## O vacancy near the o-Hf<sub>0.5</sub>Zr<sub>0.5</sub>O<sub>2</sub>(100)/a-Al<sub>2</sub>O<sub>3</sub> interface, 2.1 Å into the orthorhombic Hf0.5Zr0.5O2 from interface 2, at a site bonded to 1 Hf + 2 Zr, Fermi level at the VBM of orthorhombic Hf0.5Zr0.5O2, against O2 molecules
r2SCAN results
remark: one site in one model; not checked against measurements
formation energy (charge +2): 0.46 eV
formation energy (charge +1): 3.17 eV
formation energy (charge 0): 6.36 eV
formation energy (charge -1): 10.64 eV
formation energy (charge -2): 14.90 eV

## S diffusion toward the surface at the Si-terminated (011) face of RhSi in the MnP-type structure, in the b < a < c setting, S surface density 1.3 atoms/nm², from the most stable site in the top 2.15 Å to the most stable adsorbed site
BEEF-vdW on rescaled rev-vdW-DF2 geometries results
remark: not checked against measurements; metastable, as a structure with a displaced host atom lies over 1 eV lower; the saddle leads to a state with a displaced host atom; not the effective barrier, as the route passes a lower minimum that would trap the atom
energy of the saddle point relative to the starting site (without zero-point energy): 0.18 eV

## unsupported ultrathin film of rutile-phase SnO<sub>2</sub> (P42/mnm) consisting of 6 cation planes parallel to (100), 2×1 supercell (30 Å²), on top and bottom faces alike 1 sets each of 3 O replaced by 2 N
r2SCAN+rVV10 results
remark: not checked against measurements
change from the bulk in the spacing between cation layers 1 and 2 (counted from the surface, mean of both faces): -4.4 %
change from the bulk in the spacing between cation layers 2 and 3 (counted from the surface, mean of both faces): 0.9 %
change from the bulk in the spacing between cation layers 3 and 4 (counted from the surface, mean of both faces): 0.1 %

## bare (10-10) face of GaN, surface Ga atom (bonded to 3 N, and to Co of the adsorbate; 0.1 Å above the adsorbate-free surface's top heavy atom) beside intact adsorbed CoCp(CO)2, coverage 1.01 × 10¹⁴ cm⁻²
r2SCAN+rVV10 results
shortest bond length Ga-N: 1.94 Å
longest bond length Ga-N: 2.00 Å
bond length Ga-Co (to the adsorbate): 2.44 Å